Computed values

## L12 TaCo3 (Pm-3m), (111) surface, 6.2 Å film
PBE results
DOS within ~0.2 eV of E_F: 1.700 states/eV per atom

## rocksalt titanium nitride, (110) face, film 7.5 angstroms in thickness
LDA results
DOS within ~0.2 eV of E_F: 0.512 states/eV per atom

## FeB-type TiSi (Pnma), (100) surface, 6.5 Å film
PBEsol results
remark: doubtful
DOS within ~0.2 eV of E_F: 0.556 states/eV per atom

## rock-salt NbC (Fm-3m)
PBEsol results
DOS within ~0.2 eV of E_F: 0.360 states/eV per atom
Fermi velocity averaged over the Fermi surface: 8.180 10⁵ m/s

## LaNiAlSb (Pmn21)
PBE results
DOS within ~0.2 eV of E_F: 0.733 states/eV per atom

## Ru2PSb (Pmn21)
PBEsol results
DOS within ~0.2 eV of E_F: 0.545 states/eV per atom

## orthorhombic dinickel germanide, (001) face, film 7.3 angstroms in thickness
LDA results
DOS within ~0.2 eV of E_F: 0.613 states/eV per atom

## TiNbC2 (P4/mmm), (110) surface, 11.0 Å film
r²SCAN results
DOS within ~0.2 eV of E_F: 0.325 states/eV per atom

## WMo (Cmmm), (100) surface, 11.0 Å film
PBE results
DOS within ~0.2 eV of E_F: 0.888 states/eV per atom

## Mo2W (I4/mmm), (110) face, film 11.1 angstroms in thickness
LDA results
DOS within ~0.2 eV of E_F: 0.778 states/eV per atom

## Al4Ni3Pt (Cmmm), (100) face, film 5.8 angstroms in thickness
PBEsol results
DOS within ~0.2 eV of E_F: 0.501 states/eV per atom

## Cd3Nb (Pm-3m), (111) face, film 12.2 angstroms in thickness
r²SCAN results
DOS within ~0.2 eV of E_F: 0.997 states/eV per atom

## NiPdSi2 (Pmn21)
PBE results
DOS within ~0.2 eV of E_F: 0.293 states/eV per atom

## fcc copper, (001) face, film 3.6 angstroms in thickness
r²SCAN results
DOS within ~0.2 eV of E_F: 0.326 states/eV per atom

## Hf3C2N (Immm), (001) surface, 9.7 Å film
PBE results
DOS within ~0.2 eV of E_F: 0.401 states/eV per atom

## titanium monosulfide (P-6m2), (11-20) face, film 11.4 angstroms in thickness
PBEsol results
DOS within ~0.2 eV of E_F: 0.743 states/eV per atom

## chromium diantimonide (Pnnm), (010) face, film 10.3 angstroms in thickness
PBE results
remark: not the ground state
DOS within ~0.2 eV of E_F: 0.612 states/eV per atom
degree of spin polarisation around E_F: 39.83 %
maximum local spin moment: 3.281 Bohr magnetons

## FePt2Ni (Pmmm), (110) surface, 8.6 Å film
PBE results
DOS within ~0.2 eV of E_F: 1.080 states/eV per atom
degree of spin polarisation around E_F: -47.89 %
maximum local spin moment: 3.141 Bohr magnetons

## AuPt (P4/mmm), (110) face, film 8.0 angstroms in thickness
PBEsol results
remark: doubtful: the k-mesh, or the interpolation on it, may be too coarse
DOS within ~0.2 eV of E_F: 0.892 states/eV per atom

## Ir2Co (P-3m1), (0001) face, film 12.7 angstroms in thickness
WC results
DOS within ~0.2 eV of E_F: 1.294 states/eV per atom
degree of spin polarisation around E_F: -14.43 %
maximum local spin moment: 1.541 Bohr magnetons

## Cr3TaCN3 (P3m1), (11-20) surface, 5.5 Å film
PBE results
remark: doubtful
DOS within ~0.2 eV of E_F: 0.807 states/eV per atom

## W5Mo (Cmmm), (010) face, film 6.7 angstroms in thickness
PBE results
DOS within ~0.2 eV of E_F: 0.882 states/eV per atom

## PbGe5 (C2/m), (110) face, film 8.0 angstroms in thickness
RPBE+D3 results
DOS within ~0.2 eV of E_F: 0.297 states/eV per atom

## PdTiSi2 (Pmn21)
rSCAN results
DOS within ~0.2 eV of E_F: 0.399 states/eV per atom

## rhombohedral antimony (R-3m), (0001) face, film 14.7 angstroms in thickness
PBE results
remark: doubtful
DOS within ~0.2 eV of E_F: 0.113 states/eV per atom

## NiCoHfSi2 (I-4m2)
r²SCAN results
DOS within ~0.2 eV of E_F: 0.716 states/eV per atom

## Mo6W (C2/m), (110) face, film 8.7 angstroms in thickness
PBE results
DOS within ~0.2 eV of E_F: 0.943 states/eV per atom

## W2Nb (P-3m1)
PBEsol results
DOS within ~0.2 eV of E_F: 0.440 states/eV per atom

## Al2AgCo (P4/mmm), (110) face, film 8.1 angstroms in thickness
PBEsol results
DOS within ~0.2 eV of E_F: 0.494 states/eV per atom
maximum local spin moment: 0.069 Bohr magnetons

## cupric oxide (P42/mmc)
RPBE results
DOS within ~0.2 eV of E_F: 0.548 states/eV per atom
Fermi velocity averaged over the Fermi surface: 3.041 10⁵ m/s

## cobalt (Fm-3m), (111) face, film 8.0 angstroms in thickness
PW91 results
DOS within ~0.2 eV of E_F: 0.754 states/eV per atom
degree of spin polarisation around E_F: -60.08 %
maximum local spin moment: 1.718 Bohr magnetons

## Ni2Pd3PtSi3 (Amm2), (010) face, film 21.1 angstroms in thickness
r²SCAN results
DOS within ~0.2 eV of E_F: 0.241 states/eV per atom